Computed values

| crystal | system | theory | result |
|---|---|---|---|
| 2nd TS of Ga-O scission in Ga2O3 wet etching (etchant H3PO4, water solvent, cluster model GaCl2(H2O)-OGa(OH)2(H2O)) | 3 further explicit waters, etchant at 1 mol/L, a path on which the metal first binds the new group; at this point: Ga-O breaks | B3LYP-D4/C-PCM | distance between the central Ga and the leaving O 2.543 Å; magnitude of the unstable-mode frequency 102 1/cm |
| TS1 (GaCl2(H2O)-OGa(OH)2(H2O) + H3PO4, Ga–O cleavage, Ga2O3 cluster model, aq.) | 3 further explicit waters, etchant at 1 mol/L, a path on which the metal first binds the new group; at this point: Ga-O forms | B3LYP-D4/C-PCM | distance between the central Ga and the leaving O 1.904 Å; magnitude of the unstable-mode frequency 94 1/cm; forming Ga–O bond distance 2.546 Å; angle between the forming bond and the leaving-group bond 71 ° |
| second transition state in the aqueous cleavage of the Ga-O bond of Ga(OH)2(H2O)-OSi(OH)3 (a cluster model of a silicate of Ga) by F⁻ | 3 further explicit waters, etchant at 1 mol/L, a path on which the metal first binds the new group; at this point: Ga-O breaks and 2 H transfers | B3LYP-D4/C-PCM | distance between the central Ga and the leaving O 2.147 Å; magnitude of the unstable-mode frequency 1051 1/cm |